Calculated properties

Formula; Space group; System; Theory; Lowest optical phonon at the zone centre (negative if imaginary) [cm⁻¹]
K₂GeClBr₃; Immm; same cell size and shape as Rb₂GeClBr₃; r²SCAN; -130.0
Zr₂NbC; Cmcm; under biaxial strain of +1% in the (010) plane; r²SCAN; 64.74
Zr₃N₂S; P6₃/mmc; -; MACE-MPA-0 (machine-learned potential); 74.20
Sn₂Ge₄SiC; Fmm2; uniaxially strained by +2.4% along [001]; GFN1-xTB (tight binding); 42.62